Q: What does SevenNet-0+D3(BJ) (machine-learned potential) give for C4H4TlI3N2 [P-1]?
A: The volume per atom is 18.9 Å³ per atom.